Simulation summary

| Formula | Symmetry | Case | Theory | Result |
|---|---|---|---|---|
| InAl3N4 | P3m1 | - | r2SCAN meta-GGA | unit cell dimension a 3.203 Å; unit-cell edge length c 10.46 Å; volumetric mass density 4.497 g/cm3; mean NN distance 1.909 Å; shortest N–neighbor distance in the first coordination shell 1.866 Å; maximum first-shell N–neighbour separation r_max 2.068 Å |
| Na2TlGaSe6 | Cm | - | r2SCAN meta-GGA | mean atomic volume 27.3 Å3/atom |
| SnGe | P-6m2 | -0.75% uniaxial strain along [0001] | r2SCAN+SOC | mean atomic volume 28.6 Å3/atom |
| EuTi2Ir2 | I4/mmm | on the lattice of CaTi2Ir2 | HSE12s | theoretical electronic band gap 0.00 eV |
| AgIn | P6_3/mmc | - | HSE06 hybrid DFT | density of states within about 0.2 eV of the Fermi energy 0.384 states/eV per atom; average vF 11.72 10⁵ m/s |
| Sc2SbBi | P63/mmc | - | DFT (PBEsol) | bulk modulus B 68 GPa |
| CdZn2SeTeS | Cm | - | r2SCAN meta-GGA | aggregate shear-wave velocity VS 2.085 km/s; θD^el 236.5 K |
| In4AlN2As3 | R3m | - | PET-OMAD-S (machine-learned potential) | lowest zone-center optical phonon frequency (negative if imaginary) 25.16 cm^-1 |